crystal & symmetry & case & functional & remark & result \\
\hline
NiHf$_2$S$_4$ & #8 & valence-band holes & HSE06 + spin-orbit coupling & - & highest power factor over relaxation time (with a coefficient of at least 100 microvolt per K, 300 K) 5.8 ×10¹⁰ W/(m K² s); highest power factor over relaxation time (with a coefficient of at least 100 microvolt per K, 600 K) 23 ×10¹⁰ W/(m K² s) \\
RuSbAs & Pmn21 & holes & HSE06 + spin-orbit coupling & - & highest power factor over relaxation time (300 K) 33 ×10¹⁰ W/(m K² s); highest power factor over relaxation time (600 K) 90 ×10¹⁰ W/(m K² s); highest power factor over relaxation time (900 K) 130 ×10¹⁰ W/(m K² s) \\
Ca$_3$SnTe$_4$ & #123 & valence-band holes & r²SCAN + spin-orbit coupling & The undoped crystal's own electrons and holes change the coefficient by 10 μV/K or more up to 10¹⁸ per cm³ at 900 K, and the second set's often at heavier doping and lower temperature too. Those values hang on the gap, and on giving electrons and holes the same relaxation time. r2SCAN usually makes a gap too narrow. HSE06 gives these bands a gap of 0.86 eV & highest power factor over relaxation time (900 K) 28 ×10¹⁰ W/(m K² s) \\
La$_2$CrO$_6$ & #15 & electrons as charge carriers & r²SCAN + spin-orbit coupling & The electrons are so heavy that they may hop rather than move in bands, which the calculation assumes & highest power factor over relaxation time (300 K) 12 ×10¹⁰ W/(m K² s) \\
As$_8$Te$_9$ & #166 & valence-band holes & HSE06 + spin-orbit coupling & - & highest power factor over relaxation time (300 K) 4.8 ×10¹⁰ W/(m K² s) \\
HgGa$_4$As$_4$S & #160 & valence-band holes & r²SCAN + spin-orbit coupling & The undoped crystal's own electrons and holes change the coefficient by 10 μV/K or more up to 10¹⁸ per cm³ at 900 K, and the second set's often at heavier doping and lower temperature too. Those values hang on the gap, and on giving electrons and holes the same relaxation time. r2SCAN usually makes a gap too narrow. HSE06 gives these bands a gap of 1.01 eV & highest power factor over relaxation time (with a coefficient of at least 100 microvolt per K, 600 K) 17 ×10¹⁰ W/(m K² s) \\
hexagonal Ge2Sb2Te5 & P-3m1 & electrons & r²SCAN + spin-orbit coupling & The undoped crystal's own electrons and holes change the coefficient by 10 μV/K or more up to 10¹⁹ per cm³ at 300 K, up to 10²⁰ at 600 K and up to 10²¹ at 900 K, and the second set's often at heavier doping and lower temperature too. Those values, of which some even have their sign reversed, hang on the gap, and on giving electrons and holes the same relaxation time. r2SCAN usually makes a gap too narrow & highest power factor over relaxation time (600 K) 43 ×10¹⁰ W/(m K² s); highest power factor over relaxation time (900 K) 56 ×10¹⁰ W/(m K² s) \\
Sr$_2$TiO$_4$ & #14 & valence-band holes & HSE06 + spin-orbit coupling & The holes are so heavy that they may hop rather than move in bands, which the calculation assumes & highest power factor over relaxation time (600 K) 11 ×10¹⁰ W/(m K² s); highest power factor over relaxation time (900 K) 12 ×10¹⁰ W/(m K² s) \\
MgSiO3 & Pbca & electrons & HSE06 hybrid DFT & - & highest power factor over relaxation time (600 K) 7.8 ×10¹⁰ W/(m K² s); highest power factor over relaxation time (900 K) 14 ×10¹⁰ W/(m K² s) \\
Sr2CaSe3 & P-3m1 & holes & HSE06 + spin-orbit coupling & - & highest power factor over relaxation time (900 K) 26 ×10¹⁰ W/(m K² s) \\
Ba$_4$P$_2$O & #64 & electrons as charge carriers & r²SCAN + spin-orbit coupling & - & highest power factor over relaxation time (900 K) 19 ×10¹⁰ W/(m K² s) \\
Ba(ClO4)2·3H2O & P63/m & holes & r²SCAN + spin-orbit coupling & The holes are so heavy that they may hop rather than move in bands, which the calculation assumes & highest power factor over relaxation time (900 K) 8.4 ×10¹⁰ W/(m K² s) \\
TlHoSe$_2$ & #166 & electrons as charge carriers & HSE06 hybrid DFT & - & highest power factor over relaxation time (with a coefficient of at least 100 microvolt per K, 300 K) 22 ×10¹⁰ W/(m K² s) \\
RbAuBr4 & P21/c & holes & HSE06 + spin-orbit coupling & - & highest power factor over relaxation time (300 K) 10 ×10¹⁰ W/(m K² s); highest power factor over relaxation time (600 K) 14 ×10¹⁰ W/(m K² s); highest power factor over relaxation time (900 K) 14 ×10¹⁰ W/(m K² s) \\
Ca4Cu3Zn2P5 & P63/mmc & holes & HSE06 + spin-orbit coupling & - & highest power factor over relaxation time (300 K) 6.0 ×10¹⁰ W/(m K² s); highest power factor over relaxation time (600 K) 12 ×10¹⁰ W/(m K² s); highest power factor over relaxation time (900 K) 19 ×10¹⁰ W/(m K² s) \\
Ca$_3$Si$_3$O$_8$(OH)$_2$ & #2 & valence-band holes & HSE06 + spin-orbit coupling & The holes are so heavy that they may hop rather than move in bands, which the calculation assumes & highest power factor over relaxation time (900 K) 5.6 ×10¹⁰ W/(m K² s) \\